First-principles data

Sc4HfPt5 (P4/mmm, No. 123) | r²SCAN | unscreened plasma energy of the conduction electrons 6.48 eV | minimum principal-axis bare plasma energy ħω_p,min 5.74 eV | lowest plasmon energy ħω_pl 2.62 eV | width of the transparent window on the high-energy side of the plasmon 0.00 eV | localized surface plasmon resonance quality factor −ε1/ε2 at 633 nm 0.95 | solar-weighted absorptance of an optically thick sample 35 %
TaV2Mo3 (P4/mmm, No. 123) | r²SCAN | unscreened plasma energy of the conduction electrons 7.42 eV | minimum principal-axis bare plasma energy ħω_p,min 6.82 eV | lowest plasmon energy ħω_pl 11.19 eV | solar-weighted absorptance of an optically thick sample 33 % | visible light transmittance of a 10 nm film 16 % | spectral extent of optical hyperbolicity 0.00 eV
Nb2AuIn (I4/mmm) | r²SCAN | unscreened plasma energy of the conduction electrons 5.04 eV | minimum principal-axis bare plasma energy ħω_p,min 3.97 eV | lowest plasmon energy ħω_pl 13.96 eV | solar-weighted absorptance of an optically thick sample 42 % | visible light transmittance of a 10 nm film 19 % | spectral extent of optical hyperbolicity 0.00 eV
ScZrRhIr (F-43m, No. 216) | r²SCAN | unscreened plasma energy of the conduction electrons 5.37 eV | lowest plasmon energy ħω_pl 12.47 eV | localized surface plasmon resonance quality factor −ε1/ε2 at 633 nm 0.20 | solar-weighted absorptance of an optically thick sample 42 % | visible light transmittance of a 10 nm film 40 % | average interband contribution to Im(ε) in the 800–2500 nm range 32